crystal, symmetry, case, method, remark, result
β-Ga2O3, "C2/m, no. 12", "molybdenum-on-gallium substitution, on the Ga site with 6 O neighbours at a mean 2.00 Å, net spin 1 μB at charge +2 and 2 μB at charge +1", HISS + one-dimensional multiphonon theory with HSE06 coupling, "the carrier changes its orbital on the way; from an extrapolated curve; other routes probably dominate; depends on where the coupling is taken; such values missed their lab check badly, and real capture can be far faster", "direct multiphonon electron capture cross-section at 300 K, charge state +2 3.2e-21 cm²"
amorphous In-Ga-Zn oxide (In:Ga:Zn = 1:1:2), -, "Zn atom (bonded to 4 O; 2.41 Å from the defect) at an O vacancy with one H 2.4 Å away (charge -1; as H on metal; the missing O was bonded to 1 In, 1 Ga and 2 Zn; the metals nearest to the vacant site are Zn at 1.5 Å, Zn at 1.6 Å, In at 2.0 Å, Ga at 3.0 Å and Ga at 3.6 Å)", r²SCAN, "such values missed their lab check; a learned potential made the glass; it may ionize in a larger cell; metals trap two of the electrons, and in HSE06 such forms are almost never as stable as charge +1; includes a lasting rearrangement of the glass", C_Q (e²qQ/h) of ⁶⁷Zn -20.1 MHz; η_Q 0.24
H-decorated V_O near the interface between the (100) face of orthorhombic Hf0.5Zr0.5O2 and amorphous SiO2, -, 1.8 Å into the orthorhombic Hf0.5Zr0.5O2 from interface 1, HSE, one site in one model; not checked against measurements, binding energy (positive if bound) relative to interstitial H 6.2 Å into the orthorhombic Hf0.5Zr0.5O2 (Fermi level at the CBM of orthorhombic Hf0.5Zr0.5O2) 0.11 eV
amorphous In-Ga-Zn oxide (In:Ga:Zn = 1:2:1), -, "O atom (of a hydroxyl; neighbours Ga at 1.85 Å (which has 4 O), Zn at 2.10 Å (4 O), Zn at 2.23 Å (3 O); H at 1.017 Å; 1.02 Å from the defect) at interstitial H (charge -1; as a hydroxyl; nearest metals Ga at 2.2 Å, Zn at 2.4 Å, Zn at 2.5 Å, Ga at 2.5 Å and Zn at 2.6 Å)", LAK ΔSCF on r2SCAN geometries, "a learned potential made the glass; metals trap two of the electrons, and in HSE06 such forms are almost never as stable as charge +1; includes a lasting rearrangement of the glass; without the cell's charged background, about 0.2 eV higher per unit of positive charge", "O 1s chemical shift in binding energy, referenced to the average of all O sites in the defect-free film 0.78 eV"
amorphous InGaZnO_x (In/Ga/Zn molar ratio 5/1/6), -, "H atom (neighbours In at 1.77 Å (which has 4 O), In at 2.05 Å (5 O), Zn at 2.22 Å (4 O); nearest O at 2.45 and 2.79 Å) at an O vacancy holding one H (charge +1; as H on metal; the missing O was bonded to 2 In and 2 Zn; nearest metals In at 1.8 Å, In at 2.1 Å, Zn at 2.4 Å, Zn at 2.7 Å and Zn at 2.9 Å)", LAK on r2SCAN geometries, "such values missed their lab check, which had only other elements; a learned potential made the glass; includes a lasting rearrangement of the glass", ²H quadrupole coupling constant C_Q 0.059 MHz; η_Q 0.40
"ZnEt2 adsorbed on bare Ge(111), with adatoms and rest atoms (2×2)", -, "coverage 0.60 per nm², intact", r2SCAN+rVV10 in VASP, "this method missed its lab check; at best metastable, as a reacted form is lower in r2SCAN+rVV10", binding energy to the surface (negative if bound) -0.71 eV
the gas-phase dissociative ionization e⁻ + PH(NEtMe)2 → PH(NEtMe)⁺ + NEtMe + 2 e⁻, -, -, r2SCAN-D4//ωB97X-D3(BJ), not checked against measurements, thermochemical threshold at 0 K 9.17 eV
regular Si–O bond near the nitrided SiO2/Si(001) interface, -, "0.9 Å into the amorphous SiO2 from interface 1, total charge 0, reaction: among the atoms of Si-O + H2O, a step that breaks O-H and forms Si-O and O-H", r2SCAN+rVV10, one path at one site in one model; a more direct path may be much lower; a higher saddle may be missing; the reactants have a lower arrangement; not checked against measurements, forward energy barrier 1.98 eV
rhombohedral BaTiO3, -, ruthenium-on-barium substitution, r2SCAN with HSE06 band edges, not converged with the cell's size; less sure for a partly filled d or f shell; the carriers may be the host's own; a charge may not be stable; the host's gap is unsure, transition level ε(-1/-2) measured from the VBM 3.61 eV; transition level ε(-1/-2) measured down from the CBM 0.35 eV
4H-SiC, "P63mc, no. 186", "magnesium-on-silicon substitution complexed with a boron-on-carbon substitution, on the quasi-cubic site of C and the quasi-cubic site of Si, net spin 0 μB at charge -1 and 1 μB at charge -2, in a metastable form at charge -1", HSE, -, transition level ε(-1/-2) measured from the VBM 1.83 eV; transition level ε(-1/-2) measured down from the CBM 1.31 eV
amorphous InGaZnO_x (In/Ga/Zn molar ratio 4/1/1), -, "O atom (bonded to 3 In; 3.42 Å from the defect) at interstitial H (charge +1; as a hydroxyl; nearest metals Zn at 2.5 Å, In at 2.6 Å, In at 2.6 Å, In at 3.3 Å and Zn at 3.4 Å)", LAK on r2SCAN geometries, such values missed their lab check; a learned potential made the glass, ¹⁷O QCC (C_Q) 3.46 MHz
wurtzite ZnO, P63mc, "N on O's site next to S on O's site, charge +2, C1 symmetry, local vibrational mode: the highest of 4, shared by the defect's S and N", HSE06 at r2SCAN's lattice, "its lab check passed, but had no case like this", ω_harm 816 cm^-1